crystal & symmetry & system & functional & remark & result \\
\hline
hydrolysis of the Si–O bond in Si(OH)3-OHf(OH)3 (hafnium silicate cluster model) by water in aqueous solution & - & 3 additional explicit water molecules, pure water, associative mechanism & LC-ωPBE-D3(BJ)/SMD//B3LYP-D4 & this method missed its lab check; includes the metal's uptake of water; the metal may hold too few waters; forms with a further bridge, which can be much lower, were left out & ΔGRC relative to isolated reactants (T = 25 °C) -47.3 kJ mol⁻¹; free energy of TS1 (Si–O formation with H transfer) relative to the isolated reactants at 25 °C 24.8 kJ mol⁻¹; Gibbs free energy of the intermediate (adduct) relative to the separated reactants at 25 °C 0.0 kJ mol⁻¹; ΔG_TS2 relative to the free reactants (Si-O breaking, T = 25 °C) 15.0 kJ mol⁻¹; relative free energy of the product complex (PC) at 25 °C, with the sum of the isolated reactants set to zero -19.3 kJ mol⁻¹ \\
the reaction Ti(CH3)2Cp2* + H* → Ti(CH3)Cp2* + CH4* on Si-terminated C54-TiSi2(111) & - & - & optB88-vdW//rev-vdW-DF2 & this method puts whole depositions too far uphill & ΔE_rxn (species adsorbed separately) -0.96 eV \\
wurtzite AlN alloyed with In and La at 4.17% and 4.17% of the cation sites, respectively & - & stress-free, Al44In2La2N48 SQS supercell, one configuration & r²SCAN+rVV10 & - & mean Bader charge on Al atoms 2.50 e; mean Bader charge on In atoms 1.53 e; mean Bader charge on La atoms 1.81 e; mean Bader charge on N atoms -2.43 e \\
gas-phase W(C6H6)(CO)3 fragmentation yielding W(CO)3 and C6H6 & - & - & B2GP-PLYP-D3(BJ)//ωB97X-D3(BJ) & not checked against measurements & bond dissociation energy D_0 3.55 eV \\
a-Ta2O5 (4.7 OH/nm²) & - & bis(ethylcyclopentadienyl)ruthenium adsorbed on a full inhibitor layer of butanethiol (bound by BuSH + OH* → C4H9S* + H2O; 3.1 per nm²), less one molecule per cell,, 1.27 nm² surface unit cell & transition-state theory on rev-vdW-DF2//r²SCAN+rVV10 & not checked against measurements; one patch of a glass that a learned potential made; the slab has a lower form; with estimated vibrations & molecular desorption activation energy from the local Arrhenius slope at 250 °C 1.14 eV; log10(k_des/s⁻¹) for molecular desorption at 150 °C 4.7; log10(k_des/s⁻¹) for molecular desorption at 250 °C 7.3; log10(k_des/s⁻¹) for molecular desorption at 350 °C 9.0 \\
β-Si3N4 & - & iron interstitial (Fe_i), charge +1, spin 3/2, about S6 symmetry, nucleus: Fe with 6 N at 2.44 Å, part of the defect and with the most spin & hybrid DFT (HSE06) & transition-metal guests' couplings missed their lab check; the orbital term is left out, and may be large & isotropic hyperfine constant a of iron-57 -17.3 MHz; ⁵⁷Fe dipolar hyperfine parameter A_dip (A∥ = A_iso + 2A_dip) -0.36 MHz \\
amorphous In-Zn-O with In:Zn = 2:1 & - & In atom (neighbours O at 2.06, 2.15, 2.17, 2.37 and 2.44 Å; H at 1.81 Å; nearest metal Zn at 3.13 Å; 1.81 Å from the defect) at an O vacancy holding two H (charge 0; as two H on metals; the missing O was bonded to 4 In; nearest metals In at 2.1 Å, In at 2.2 Å, In at 2.7 Å, In at 3.0 Å and In at 3.5 Å) & r²SCAN ΔSCF & not checked against measurements; a learned potential made the glass; the structure isn't a minimum in HSE06 & In 3d chemical shift in binding energy, referenced to the average of all In sites in the defect-free film -0.42 eV \\
gas-phase dissociative electron attachment e⁻ + Si(OH)(OMe)3 → Si(OMe)3 + OH⁻ & - & - & ωB97M-V//ωB97X-D3(BJ) & not checked against measurements & thermochemical threshold at 0 K 4.24 eV \\
hexagonal La2O3 & P-3m1, trigonal & missing oxygen atom (VO), charge -2, spin 1, on the O site with 4 La at a mean 2.39 Å, about C3v symmetry, nucleus: La with 6 O at 2.42 to 2.81 Å, with the most spin & r²SCAN on HSE06 geometries & hardly checked against measurements for such a metal; the orbital term is left out, and may be large; the isotropic part lacks core polarization & isotropic hyperfine constant a_iso of ¹³⁹La 254 MHz; anisotropic ¹³⁹La hyperfine coupling constant b (A∥ = a + 2b) 4.08 MHz \\
amorphous Ga-Zn-O with Ga:Zn = 1:5 & - & O atom (bonded to 4 Zn; 2.95 Å from the defect) at interstitial H (charge -1; as H on metal; nearest metals Zn at 1.7 Å, Zn at 2.0 Å, Zn at 2.2 Å, Zn at 3.0 Å and Ga at 3.2 Å) & HSE06 on r²SCAN geometries & such values missed their lab check; a learned potential made the glass; usually not the lowest form at this charge & ¹⁷O C_Q 2.47 MHz \\
non-crystalline InGaZnO4 & - & In atom (bonded to 5 O at 2.04 to 2.33 Å), quenched, defect-free, sample ID 3 & LAK on r²SCAN geometries & such values missed their lab check, which had only other elements; a learned potential made the glass; the sign means little, as η is near 1 & ¹¹⁵In quadrupolar coupling constant C_Q 232 MHz \\
polar o-Hf0.5Zr0.5O2 with 6.25% of the cations replaced by Y and 1.56% of the O sites left vacant as compensation & - & in-plane lattice fixed to the polar phase's (001) plane at -2% biaxial strain, most stable orientation of this phase, one Hf15Zr15Y2O63 special quasirandom structure & DFT (r2SCAN) & not checked against measurements & minimum pseudocubic lattice parameter 4.965 Å; intermediate pseudo-cubic cell parameter 5.172 Å; length of the longest pseudocubic cell edge 5.300 Å \\
w-GaN with mutually compensating cation and nitrogen vacancies (2.08% and 2.08% of the respective sublattices) & - & Ga47N47 cell relaxed to zero stress, spatially uniform P reversal passing through the layered hexagonal configuration & DFT (LDA) & not checked against measurements & ferroelectric switching energy barrier 414.0 meV per formula unit; energy of the switched state relative to the initial state, with the dopant sites unchanged -0.1 meV per formula unit \\
regular O atom near the a-HfO2/a-InGa3Zn2O8 interface & - & 5.8 Å into the amorphous HfO2 from interface 1, total charge +1, reaction: O-H → H on another O, sought towards the channel's middle & DFT (r2SCAN) & one path at one site in one model; not checked against measurements & backward barrier 0.36 eV \\
ZnO & - & missing zinc atom complexed with aluminum incorporated on the zinc sublattice (VZn–AlZn), most favourable atomic arrangement for each defect charge & HSEsol & not checked against measurements & relaxation volume in charge state 0 -1.3 Å³; strain derivative of the formation energy in charge state 0 under tensile biaxial strain in the (001) plane -2 meV/%; minimum ∂E_form/∂ε over orientations, uniaxial tension along [100] with lateral relaxation, charge state 0 -14 meV/%; dE_f/dε for uniaxial stress ∥ [100] (ε > 0 in tension, q = 0, max. over orientations) 12 meV/% \\
the aqueous cleavage of the Si-Ge bond of SiF3-GeH3 (a cluster model of SiGe) by F⁻ & - & 3 further explicit waters, etchant at 1 mol/L, associative path & LC-ωPBE-D3(BJ)/SMD//B3LYP-D4 & this method missed its lab check; no saddle was found, so a constrained structure stands in for it; in ωB97M-V/SMD it lies below a neighboring minimum, so is no barrier from that side & G_rel of the 1st TS (forming Si–F bond, 25 °C, zero at separated reactants) 33.7 kJ mol⁻¹ \\
bare (0001) face of cobalt & - & reaction WCl5 → WCl4* + Cl*, 0.84 nm² surface unit cell & r²SCAN+rVV10 & this method missed its lab check on barriers; its electronic state is in doubt & Ea from the adsorbed state 0.14 eV \\
outward diffusion of H at the Al/Rh-terminated RhAl(110) surface & - & 1.3 H atoms/nm², from its most stable site 2.15 to 4.3 Å deep to that up to 2.15 Å deep, no tunneling & RPBE + harmonic transition-state theory on rescaled rev-vdW-DF2 geometries and vibrations & not checked against measurements & log₁₀[k(200 °C)/s⁻¹] 10.7; log₁₀[k(300 °C)/s⁻¹] 11.1; log₁₀[k(400 °C)/s⁻¹] 11.4 \\
Si & - & silicon vacancy complexed with substitutional nitrogen (VSi–NSi), ground-state configuration along the migration path & hybrid DFT (HSE06) & the same calculation in r2SCAN missed its lab check & relaxation volume for q = -1, EF at the VBM -32.5 Å³; relaxation volume ΔV_rel of the -1 charge state, Fermi energy at the conduction band edge -29.7 Å³ \\
monoclinic HfO2 & - & lanthanum incorporated on the hafnium sublattice (LaHf), charge 0, spin 1/2, about C1 symmetry, nucleus: O with 3 Hf at 2.05 to 2.14 Å, 4.93 Å from the atom with the most spin & r²SCAN on HSE06 geometries & - & ¹⁷O quadrupolar coupling constant CQ 0.59 MHz; local spin population from Voronoi analysis 0.019 electrons \\
breaking of the Ge-Si bond in a cluster model of SiGe, GeH(SiH3)(OH)-SiH3, on reaction with F⁻ in the aqueous phase & - & adduct-free direct pathway, 1 M etchant, 3 added explicit waters & ωB97M-V/C-PCM//B3LYP-D4 & this method missed its lab check; ωB97M-V's barriers for Ge and SiGe are far above those from measured etch rates & maximum Gibbs energy rise from the reactants or any minimum to a later transition state at 25 °C 130.6 kJ mol⁻¹; log10 of the Eyring rate constant per bond (s⁻¹) at 25 °C and 1 M etchant -10.1 \\
amorphous TiO2 with 4.1 OH per nm² & - & reaction C5H7O2* + H2 → Hacac + H* at a full inhibitor layer of acetylacetone (enol) (bound by Hacac + OH* → C5H7O2* + H2O; 2.0 per nm²), 1.46 nm² cell, gas at 10 Pa & transition-state theory on ωB97M-V//r²SCAN+rVV10 & r2SCAN+rVV10 missed its lab check on layers' densities and losses; one patch of a glass that a learned potential made; the loss may only thin the layer & common logarithm of the net per-site reaction rate in s⁻¹ at 150 °C, competition from other reactions ignored -18.1; common logarithm of the net per-site reaction rate in s⁻¹ at 250 °C, competition from other reactions ignored -13.7; common logarithm of the net per-site reaction rate in s⁻¹ at 350 °C, competition from other reactions ignored -11.0; common logarithm of the net per-site reaction rate in s⁻¹ at 450 °C, competition from other reactions ignored -9.0 \\
silicon dangling bond back-bonded to three silicon atoms near the interface of HfO2 with Si(001) & - & 0.6 Å into the Si from interface 1, the upper (001) face of Si against HfO2, total charge +1, reaction: among the atoms of Si-H + H on an anion, a step that breaks Si-H and O-H and forms Si-H and O-H & DFT (r2SCAN) & one path at one site in one model; a more direct path may be much lower; the end is hardly a minimum; the reactants have a lower arrangement; the end differs between HSE06 and r2SCAN; only H's modes are counted; the same calculation in HSE06 missed its lab check & zero-point energy correction to the forward activation energy, with hydrogen -0.162 eV; zero-point energy of the transition state minus that of the reactant state, with deuterium -0.115 eV; ZPE correction to the reverse activation energy (H) -0.016 eV; zero-point energy correction to the reverse barrier for deuterium -0.011 eV; ZPE correction to the reaction energy (H) -0.147 eV; ZPE(final state) − ZPE(initial state), D isotope -0.104 eV \\
amorphous WO3 with 4.1 × 10¹⁴ OH/cm² (model of W native oxide) & - & reaction O-[C3H9Si]* + Hf(NMe2)4 → O-Hf(NMe2)3* + [C3H9Si]NMe2 (Hf(NMe2)4 = tetrakis(dimethylamido)hafnium) at a full inhibitor layer of (dimethylamino)trimethylsilane (bound by SiMe3(NMe2) + H* → SiC3H9* + C2H7N; 2.7 per nm²), A = 1.46 nm², P = 10 Pa & transition-state theory on r²SCAN+rVV10 & not checked against measurements; a lower path may exist; a surface atom is drawn up, over an unknown barrier; an unconfirmed saddle; one patch of a glass that a learned potential made; with estimated vibrations & common logarithm of the net per-site reaction rate in s⁻¹ at 150 °C, competition from other reactions ignored -28.8; common logarithm of the net per-site reaction rate in s⁻¹ at 250 °C, competition from other reactions ignored -24.4; common logarithm of the net per-site reaction rate in s⁻¹ at 350 °C, competition from other reactions ignored -21.4 \\